Calculated properties

RPBE predicts that diffusion of the pair of substitutional P and a vacancy on Si sites along the (103)[010] symmetric tilt grain boundary in C11b MoSi2 (remark: not checked against measurements) has a defect segregation energy with respect to bulk MoSi2 (negative = bound) of -1.32 eV.